DFT results

trigonal TiBr2 in P-3m1, trigonal by r2SCAN0 → formation energy -1.73 eV/atom; vs experimental value: formation enthalpy -398 kJ/mol (CdI2 type)
rhombohedral MnPt4Al3 in R-3m, rhombohedral by r2SCAN + SOC → orbital moments (spins along c, Mn) 0.013 μB, orbital moments (spins along a, Mn) 0.015 μB
monoclinic CoW2Cl10 in Cc, monoclinic by r2SCAN+U+rVV10 shifted to the HSE06 gap → refractive index at long wavelengths 2.27, electronic permittivity 5.16, refractive index at 589 nm 2.34, birefringence at long wavelengths 0.248, birefringence at 589 nm 0.374, onset of direct absorption at 1 per μm 0.58 eV
alpha-quartz SiO2 in P3221, Al on Si's site next to C on O's site by r2SCAN (remark: Al_Si–C_O(+3) may not be converged) → transition level above valence band (+3/+1) 1.20 eV
orthorhombic TiVO4 in Pmn21, orthorhombic by r2SCAN+U → rms displacement at 298 K (Ti, a) 0.066 Å, rms displacement at 298 K (Ti, b) 0.060 Å, rms displacement at 298 K (Ti, c) 0.067 Å, rms displacement at 298 K (V, a) 0.063 Å, rms displacement at 298 K (V, b) 0.060 Å, rms displacement at 298 K (V, c) 0.061 Å
orthorhombic IrS2 in Pnma, orthorhombic, n-type conduction by r2SCAN + SOC (remark: The undoped crystal's own electrons and holes change the coefficient by 10 μV/K or more up to 10¹⁹ per cm³ at 600 K and up to 10²⁰ at 900 K, and the second set's often at heavier doping and lower temperature too. Those values, of which some even have their sign reversed, hang on the gap, and on giving electrons and holes the same relaxation time. r2SCAN usually makes a gap too narrow. HSE06 gives these bands a gap of 1.11 eV) → highest power factor over relaxation time (with a coefficient of at least 100 microvolt per K, 300 K) 9.2 ×10¹⁰ W/(m K² s)
2H delafossite AgAlO2, titanium substitutional on aluminum by r2SCAN with HSE06 band edges (remark: further charges may be stable) → transition level below conduction band (+1/0) 0.54 eV
Y2IrCu2 in C2/c by r2SCAN → field gradient Vzz (Ir) 19.3 ×10²¹ V/m², field gradient's asymmetry (Ir) 0.37, quadrupole coupling size (Ir) 381 MHz, highest NQR line (Ir) 195 MHz